| Crystal | Space group | System | Functional | Result |
|---|---|---|---|---|
| K₄IrO₅ | I4 | Mössbauer signal from 193Ir nuclei | r2SCAN | isomer shift (IS) at the Ir site relative to Ir metal 0.89 mm/s |
| SmCr₄Al₈ | I4/mmm | - | r2SCAN | number of electrons in occupied 5d states per Sm atom 2.4; EF-referenced center of mass of the occupied Sm 5d partial DOS -2.46 eV; number of electrons in occupied 3d states per Cr atom 5.1; EF-referenced center of mass of the occupied Cr 3d partial DOS -2.44 eV; number of electrons in occupied 3p states per Al atom 2.2; EF-referenced center of mass of the occupied Al 3p partial DOS -3.60 eV |
| CaFe₂CmO₆ | P-1 | - | HSE06 | calculated band gap 0.89 eV |
| La₂IrSn₂ | C2/m | - | r2SCAN | 5d-projected local density of states at the Fermi level per eV per lanthanum atom 0.77; 4f-projected local density of states at the Fermi level per eV per lanthanum atom 0.077; 5d-projected local density of states at the Fermi level per eV per iridium atom 0.54; 5s-projected local density of states at the Fermi level per eV per tin atom 0.027; 5p-projected local density of states at the Fermi level per eV per tin atom 0.45 |